We ran HSE06 on GaAl2N3 (space group Cc) and found that its closest atom–atom distance is 1.883 Å.
When CaZr5N6 (space group C2/m) is calculated with r2SCAN, the closest atom–atom distance is 2.259 Å.
When ScBiO3 (space group P21/c) is calculated with HSE06, the closest atom–atom distance is 2.043 Å.
When Ti2Pt3Zn (space group C2/m) is calculated with r2SCAN, the closest atom–atom distance is 2.713 Å.